Calculated properties

When GeCSi₂O₈ in C2 is calculated with optB86b-vdW (remark: doubtful: it includes the strain energy of another functional's geometry), the mixing energy relative to GeSiO₄ and CSiO₄ in the C2221 structure is 21.93 meV/atom.